compound & space group & functional & shortest distance from B to its first shell of neighbours [Å] & longest distance from B to its first shell of neighbours [Å] \\
\hline
CoPdB2 & P21/c & PBEsol & 1.726 & 1.827 \\
C4H12Al2B12Cl12 & P2_1/c & HSE06+D3 & 1.747 & 1.812 \\
AsB6P5 & Cm & r2SCAN & 1.936 & 2.055 \\